Calculated properties

1. alpha-ferrous sulphate: r2SCAN+U electron m* (∥ b) 7.7 m_e, electron effective mass m_e* along the c direction 12 m_e, a-axis electron effective mass 19 m_e
2. AlPNCl5 (space group No. 2): r2SCAN+rVV10 effective electron mass m*_e (∥ [10−1]) 1.8 m_e, effective mass of electrons (10° from the normal to the a–c plane) 22 m_e, effective electron mass at 16° to the [101] direction 29 m_e
3. Tl2CuMnBr5 (space group No. 36): r2SCAN+U+rVV10 a-axis electron effective mass 0.37 m_e, electron effective mass m_e* along the c direction 0.46 m_e, electron m* (∥ b) 15 m_e
4. CuZnCl4 (space group No. 2): r2SCAN+rVV10 effective electron mass at 16° to the [1−11] direction 4.8 m_e, effective electron mass at 32° to the [111] direction 7.2 m_e
5. LaZn3As3 (space group No. 148): DFT (r2SCAN) m_e* (∥ ab) 0.43 m_e, electron effective mass m_e* along the c direction 1.4 m_e
6. TlPb2AlF8 (space group No. 2): DFT (r2SCAN) effective electron mass at 23° to the [111] direction 0.43 m_e, effective electron mass at 6° to the [1−11] direction 0.85 m_e, effective electron mass at 22° to the [1−1−1] direction 1.9 m_e
7. Ge2O3(SO4) (space group No. 31): r2SCAN+rVV10 a-axis electron effective mass 0.41 m_e, electron effective mass m_e* along the c direction 0.55 m_e, electron m* (∥ b) 0.88 m_e
8. MgFeSnF6 (space group No. 5): r2SCAN+U effective electron mass at 23° to the [101] direction 0.63 m_e, effective electron mass at 20° to the [10−1] direction 0.73 m_e, electron m* (∥ b) 0.74 m_e
9. LiTlMnBr4 (space group I-4): r2SCAN+U+rVV10 m_e* (∥ ab) 13 m_e, electron effective mass m_e* along the c direction 10 m_e
10. Ca3(PO4)2 (TCP) (space group No. 38): DFT (r2SCAN) electron m* (∥ b) 0.54 m_e, electron effective mass m_e* along the c direction 0.73 m_e, a-axis electron effective mass 0.83 m_e
11. Na2MnSnSe4 (space group No. 82): r2SCAN+rVV10 m_e* (∥ ab) 0.41 m_e, electron effective mass m_e* along the c direction 1.3 m_e
12. NaMnPaS4 (space group Imma): DFT (r2SCAN) electron m* (∥ b) 3.6 m_e, a-axis electron effective mass 29 m_e
13. Gd4N2S3 (space group No. 12): DFT (r2SCAN) electron m* (∥ b) 0.48 m_e, effective mass m_n* for electrons 6° away from the a axis 2.1 m_e, electron effective mass m_e* at 6° from the (001) normal 7.8 m_e
14. C12H12O6P2 (space group No. 14): r2SCAN+rVV10 effective electron mass at 19° to the [10−1] direction 3.5 m_e, electron m* (∥ b) 4.9 m_e, effective electron mass at 18° to the [101] direction 8.7 m_e
15. CaSiO3 (monocalcium silicate) (space group No. 74): DFT (r2SCAN) a-axis electron effective mass 0.41 m_e, electron m* (∥ b) 0.44 m_e, electron effective mass m_e* along the c direction 0.45 m_e
16. CsKNbSe2S (space group No. 12): r2SCAN+rVV10 m_e* at 14° from the (100) plane normal 0.88 m_e, electron m* (∥ b) 2.1 m_e, electron effective mass in a direction tilted 14 degrees from the c axis 2.8 m_e